We ran rev-vdW-DF2 on the transition state for O penetration into the Ir(100) surface (θ_O = 1.7 atoms/nm², between the lowest energy minima in the depth ranges 0–2.15 Å and 2.15–4.3 Å) (remark: the real surface reconstructs, unlike this one; the saddle leads to a state with a displaced host atom) and found that its wavenumber ν̃ of the lower of two localised O modes across the path in a static lattice is 389 cm⁻¹ and its upper transverse-mode frequency of oxygen in the rigid-lattice approximation is 521 cm⁻¹.